Computed values

At the r2SCAN+rVV10 level, the reaction RuO4 → RuO3* + O* at a full inhibitor layer of butanethiol (bound by BuSH → C4H9S* + ½ H2; 5.7 per nm²) on bare Ru(0001) surface (in-plane cell area 1.57 nm²) (remark: not checked against measurements; the inhibitors move aside, over an unknown barrier) shows a ΔE_rxn (separated reactants → adsorbed products) of -3.31 eV.

At the r2SCAN+rVV10//rev-vdW-DF2 level, AlH(CH₃)Cl* → AlHCl* + CH₃* on Al-terminated Al₃Ta(110) (remark: this method puts whole depositions too far uphill) shows a reaction energy at infinite separation of the adsorbed species of 0.79 eV.